DFT results

- La2Rh3Zn (10-10) surface (P63/mmc), 14.5 Å thick film: DFT (PBEsol) average DOS within approximately ±0.2 eV of the Fermi level 0.696 states/eV per atom
- ordered Si0.5Ge2.5N4 (Pm), neutral Si-on-Ge antisite defect (site 2 of 5), relative to the pure elements, supercell of 28 atoms: HSE06 hybrid DFT (remark: doubtful: it includes the strain energy of another functional's geometry) E_f -2.4 eV
- Mn3Ge (Pm-3n): DFT (PBEsol) cell parameter a 4.469 Å, mass per unit volume 8.837 g/cc, mean nearest-neighbour (NN) spacing 2.300 Å, average distance from Mn to its 14 nearest neighbors 2.597 Å
- CaY2ZrP4 (P2/m), neutral Y monovacancy (site 2 of 2), calculated in a cell of 32 atoms: MS-PBEl average DOS within approximately ±0.4 eV of the Fermi level 0.361 states/eV per atom
- kotulskite (PdTe), (10-10) face, 14.4 Å thick film: SCAN+rVV10 work function 4.9 eV
- Nb2CrRuN2 (P4mm): HSE06 hybrid DFT average DOS within approximately ±0.4 eV of the Fermi level 0.332 states/eV per atom
- Lu2Ti2O7 (C2/m), La atom occupying a Lu lattice site, sublattice concentration 1/6: r2SCAN meta-GGA calculated largest gap near E_F 4.198 eV, calculated ε(lowest unoccupied) − ε(highest occupied) 4.198 eV
- NbW8 (I4/mmm): PET-OMat-S (machine-learned potential) lowest optical-branch frequency at the BZ center (negative for an imaginary mode) 119.7 cm-1
- CdSn4Se5 (I4/mmm), (110) surface, 11.8 Å film: HSE06 hybrid DFT (remark: doubtful: this k-mesh is coarse for a metal) EA 3.5 eV
- Zr3AlC (Cmcm), neutral Al-on-Zr antisite defect (14-fold site), relative to the pure elements, supercell of 30 atoms: MACE-MPA-0 (machine-learned potential) E_f 1.4 eV
- Ta2MnFe (Fm-3m), (110) surface, 4.3 Å film: mBEEF work function 4.6 eV
- V2Sn2S3Se5 (Cm), nanosheet, 1 layer thick: DFT-LDA net magnetization 0.0 Bohr magnetons per atom
- K2CaSn2S4 (100) surface (C2/m), 19.5 Å thick film: DFT-LDA EA 3.3 eV
- RbCdInI5Br (P1): DFT (PBEsol) (remark: doubtful) hole conductivity effective mass (directional harmonic mean) 1.191 m_e
- YMn3Al2Ga2O12 (C2/m): DFT (PBEsol) (remark: not the ground state) E_form -2.3 eV per atom
- Ti2Ag3 (110) surface (P4/nmm), 9.4 Å thick film: r2SCAN meta-GGA work function 4.2 eV